First-principles data

We ran HISS on Ag replacing Hf (Ag_Hf) in monoclinic HfO2 (space group P2_1/c) (net spin moment: 1 μB for charge 0, 0 μB for charge -1) (remark: one charge is never the lowest (negative U); such values missed their lab check) and found that its Franck–Condon relaxation energy in charge state 0 after a vertical transition from charge state -1 is 1.44 eV, its Huang–Rhys factor on the q = 0 potential energy surface, starting from the q = -1 structure is 45, its effective phonon energy ħΩ in charge state 0, along the 0/-1 configuration coordinate is 28 meV, its Franck–Condon relaxation energy in charge state -1 after a vertical transition from charge state 0 is 1.56 eV, its Huang–Rhys factor on the q = -1 potential energy surface, starting from the q = 0 structure is 46 and its effective phonon energy ħΩ in charge state -1, along the 0/-1 configuration coordinate is 30 meV.